First-principles data

Formula, Space group, Case, Method, Remark, Result
rhombohedral Ge4As2Te7(0001) deposited on orthorhombic KCuO2(010), -, -, r2SCAN+rVV10, -, separation work 0.172 J/m2; minimum interfacial distance 3.38 angstrom; interface dipole potential step ΔV 1.38 eV
orthorhombic SrTa2O6(100) deposited on cubic CaF2(110), -, -, r2SCAN+rVV10, -, separation work 1.13 J/m2; minimum interfacial distance 2.30 angstrom; interface dipole potential step ΔV 0.262 eV
CaCu6Ge2, #63, (010) surface, r²SCAN, -, specific surface energy 1.00 J/m2
"tetragonal Pb2ZrTiO6(100) [perovskite (110)] deposited on rhombohedral NaTmS2(10-14), lattice match 2", -, -, r2SCAN+rVV10, -, separation work 1.05 J/m2; minimum interfacial distance 2.10 angstrom; interface dipole potential step ΔV -0.443 eV
cubic NbO(100)/tetragonal TeO2(101), -, -, r2SCAN+rVV10 with HSE06 band edges, this method failed a lab check: a barrier's change between two metals on one substrate, n-type barrier height 1.74 eV; p-type barrier height 2.38 eV
cubic BP(110) deposited on tetragonal Si3Ge(112) [diamond structure (110)], -, -, r2SCAN+rVV10, -, separation work 2.63 J/m2; minimum interfacial distance 1.98 angstrom; interface dipole potential step ΔV 0.586 eV
Ta2O5(100) with a Cr(110) overlayer, -, -, r2SCAN+rVV10, this method failed a lab check: a work of adhesion's change between two substrates, ideal work of separation (W_sep) 1.95 J/m2; metal–substrate work of adhesion Wa (not exceeding 2σ_metal) 1.95 J/m2; contact angle 112 deg
hexagonal Y5Ge3(10-10) deposited on trigonal MgAl2C2(10-11), -, -, r2SCAN+rVV10, -, minimum interfacial distance 2.52 angstrom; interface dipole potential step ΔV 0.392 eV
orthorhombic Rb2PtS2(011)/tetragonal AlGaAs2(100) [zincblende (110)] interface, -, -, r2SCAN+rVV10 with HSE06 band edges, -, valence band step from AlGaAs2 to Rb2PtS2 0.985 eV; conduction band step from AlGaAs2 to Rb2PtS2 1.65 eV
cubic Na(110) deposited on cubic TmTl(110), -, -, r2SCAN+rVV10, -, separation work 0.882 J/m2; minimum interfacial distance 3.17 angstrom; contact potential difference (CPD) -0.957 eV
"monoclinic TaAs2(20-1) deposited on cubic SrF2(111), lattice match 2", -, -, r2SCAN+rVV10, -, minimum interfacial distance 2.13 angstrom; interface dipole potential step ΔV 1.28 eV
Sc3AlO6, #148, -, r²SCAN, -, mean atomic volume 11.0 Å³/atom
I4/mmm WSi2(101) on Pbcn Mo2C(101), -, -, r2SCAN+rVV10, -, separation work 3.93 J/m2; minimum interfacial distance 1.98 angstrom; contact potential difference (CPD) 0.784 eV
TaNb2VTe8, #12, -, r2SCAN+rVV10, -, theoretical Eg 0.00 eV
tetragonal Pt2Si(100) deposited on cubic LaTe(100), -, -, r2SCAN+rVV10, -, separation work 2.09 J/m2; minimum interfacial distance 2.78 angstrom; contact potential difference (CPD) 2.58 eV
Pbam PbZrO3(100) on Fddd Ag2SeO4(011), -, -, r2SCAN+rVV10 with HSE06 band edges, -, valence band step from Ag2SeO4 to PbZrO3 0.830 eV; conduction band step from Ag2SeO4 to PbZrO3 2.33 eV